Simulation summary

At the r2SCAN meta-GGA level, a (11$\bar{2}$0)-oriented surface of rhombohedral ZnSnSbBi (R3m) (9.1 Å thick film) shows an E$_{vac}$ − E$_{CBM}$ of 4.39 eV.
According to DFT (PBEsol), a (100)-oriented surface of orthorhombic ordered HgSe$_{0.5}$Te$_{0.5}$ (Pmn2$_1$) (13.4 Å thick film) has an E$_{vac}$ − E$_{CBM}$ of 4.74 eV.